Computed values

clean m-ZrO$_2$($\bar{1}$11), surface Zr atom (bonded to 6 O, and to N of the adsorbate; 0.8 Å below the adsorbate-free surface's top heavy atom; one of 2 alike) beside intact adsorbed Zr(NEtMe)4, coverage 0.75 per nm² by r2SCAN ΔSCF on r2SCAN+rVV10 geometries (remark: its lab check passed, but had no case like this; less sure for a transition metal in a compound) → XPS chemical shift of Zr 3d5/2 from the substrate component -0.30 eV, Zr 3d5/2 XPS shift due to initial-state effects, measured from the substrate's own peak -0.23 eV, final-state term of ΔE$_B$(Zr 3d5/2) relative to the substrate peak -0.07 eV